Computed values

Calculations on Sc₆C in P3̄1m with PET-OMAD-S (machine-learned potential) yield a lowest optical phonon at the zone centre (negative if imaginary) of 125.1 cm⁻¹. With PET-OMAD-S (machine-learned potential), we obtain for Hf3Zr3PdSb2 in P-62m a lowest optical phonon at the zone centre (negative if imaginary) of 89.41 cm⁻¹. With r2SCAN, we obtain for Sc3Cd2In in P4/mmm a lowest optical phonon at the zone centre (negative if imaginary) of 83.28 cm⁻¹. With r2SCAN, we obtain for FeNi2S4 in C2/m (remark: doubtful: it relaxed to a cell whose proportions differ from the given one's by over 8%) a lowest optical phonon at the zone centre (negative if imaginary) of 94.55 cm⁻¹. With HISS+SOC, we obtain for CdTaNO₂ in P4mm a lowest optical phonon at the zone centre (negative if imaginary) of -82.04 cm⁻¹. With PBEsol, we obtain for CaCdPH in R-3m a lowest optical phonon at the zone centre (negative if imaginary) of 73.37 cm⁻¹, a mean electronic relative permittivity of 9.214 and a long-wavelength refractive index (mean over directions) of 3.035. With MACE-MPA-0 (machine-learned potential), we obtain for YAu₂Cu₃O₆ in C2/m a lowest optical phonon at the zone centre (negative if imaginary) of 45.63 cm⁻¹. With PET-OMat-S (machine-learned potential), we obtain for AgSn₅Sb₄ in I4/mmm a lowest optical phonon at the zone centre (negative if imaginary) of 13.25 cm⁻¹. With PET-MAD-S 1.6 (machine-learned potential), we obtain for Ag₉Cu in Pmmm a lowest optical phonon at the zone centre (negative if imaginary) of 26.12 cm⁻¹. With LDA, we obtain for Fe3InCd2 in P4/mmm a lowest optical phonon at the zone centre (negative if imaginary) of 75.00 cm⁻¹. With rVV10, we obtain for C₆H₆N₂OS₂ in P2₁ (at 2 GPa) a lowest optical phonon at the zone centre (negative if imaginary) of 65.93 cm⁻¹. Calculations on GeH₃Cl in Cmc2₁ (at 1 GPa) with HSE06+D3 yield a lowest optical phonon at the zone centre (negative if imaginary) of 54.57 cm⁻¹. Calculations on Fe₃SnS₂ in P6₃/mmc with LDA yield a lowest optical phonon at the zone centre (negative if imaginary) of 21.04 cm⁻¹. Calculations on AuAlSiO4 in I-4 with PBEsol yield a lowest optical phonon at the zone centre (negative if imaginary) of -59.45 cm⁻¹. Calculations on FePd₃ in I4/mmm with r2SCAN yield a lowest optical phonon at the zone centre (negative if imaginary) of 137.1 cm⁻¹. With rVV10, we obtain for C₆H₂Br₂N₂O in P2₁2₁2₁ (at 1 GPa) a lowest optical phonon at the zone centre (negative if imaginary) of 20.98 cm⁻¹. With EAM (force field), we obtain for Ti₅Cu₃Al₂ in P3m1 a lowest optical phonon at the zone centre (negative if imaginary) of 29.80 cm⁻¹. Calculations on AgCo₃CuAl₃ in P4mm with MACE-MPA-0 (machine-learned potential) yield a lowest optical phonon at the zone centre (negative if imaginary) of 74.79 cm⁻¹. Calculations on Cu₃RuF₇ in Cm with SevenNet-l3i5 (machine-learned potential) yield a lowest optical phonon at the zone centre (negative if imaginary) of 51.21 cm⁻¹. With r2SCAN, we obtain for La₆UO₁₂ in R3̄ (+1.5% biaxial strain in the (0001) plane, other dimensions held) a lowest optical phonon at the zone centre (negative if imaginary) of 82.65 cm⁻¹, a mean electronic relative permittivity of 4.261, a long-wavelength refractive index (mean over directions) of 2.064 and a birefringence (extraordinary less ordinary index) of -0.049. With PET-OMat-S+D3(BJ) (machine-learned potential), we obtain for NiLi₂Mn₂O₆ in R3 a lowest optical phonon at the zone centre (negative if imaginary) of 101.5 cm⁻¹. With PBEsol, we obtain for ZnSe in P6₃mc (-2.4% uniaxial strain along [11-20]) a lowest optical phonon at the zone centre (negative if imaginary) of 20.31 cm⁻¹. With BLYP, we obtain for CsAgCdTe2 in I-4m2 a lowest optical phonon at the zone centre (negative if imaginary) of 25.52 cm⁻¹. Calculations on Ca₄Ti₃O₁₀ in I4/mmm with MACE-MPA-0 (machine-learned potential) yield a lowest optical phonon at the zone centre (negative if imaginary) of -106.3 cm⁻¹. With rVV10, we obtain for C₃H₅N₃O₈ in Cmc2₁ (at 4 GPa) a lowest optical phonon at the zone centre (negative if imaginary) of 28.21 cm⁻¹. With PET-OMAD-S (machine-learned potential), we obtain for CsCuAs in C2/m a lowest optical phonon at the zone centre (negative if imaginary) of 34.69 cm⁻¹. With PET-OMat-S (machine-learned potential), we obtain for SrPbO₃ in R3̄c a lowest optical phonon at the zone centre (negative if imaginary) of -75.19 cm⁻¹. Calculations on C₁₆H₈N₂ in P1̄ (at 3 GPa) with PET-OMat-S+D3(BJ) (machine-learned potential) yield a lowest optical phonon at the zone centre (negative if imaginary) of 87.92 cm⁻¹. With PBEsol, we obtain for Ti₅NbCo₆ in Immm a lowest optical phonon at the zone centre (negative if imaginary) of 77.14 cm⁻¹. With SevenNet-0+D3(BJ) (machine-learned potential), we obtain for C26H26S2 in P-1 (remark: doubtful: it relaxed to a cell whose proportions differ from the given one's by over 8%) a lowest optical phonon at the zone centre (negative if imaginary) of 43.41 cm⁻¹. Calculations on MnRh₅Co₂ in I4/mmm with PBEsol yield a lowest optical phonon at the zone centre (negative if imaginary) of 126.1 cm⁻¹. With SevenNet-l3i5 (machine-learned potential), we obtain for Y3Zn2In3 in P-62m a lowest optical phonon at the zone centre (negative if imaginary) of 58.70 cm⁻¹.